We ran DD-PBE0 on HSE06 geometries on the N-N pair (N_O–N_O) in hexagonal lanthanum oxide (No. 164) (charge +2, spin 1, on the O site with 6 La at a mean 2.73 Å and the O site with 4 La at a mean 2.39 Å, about Cs symmetry, nucleus: La with 6 O at 2.32 to 2.83 Å and 2 N at 2.61 to 2.93 Å, 2.93 Å from the atom with the most spin) (remark: the isotropic part lacks core polarization) and found that its ¹³⁹La Fermi contact hyperfine coupling is 0.81 MHz and its anisotropic ¹³⁹La hyperfine coupling constant b (A∥ = a + 2b) is 5.13 MHz.